Within AM05, PtPd3Te8 (space group P-3m1) is found to have a density of states within about 0.4 eV of the Fermi energy of 0.459 states/eV per atom.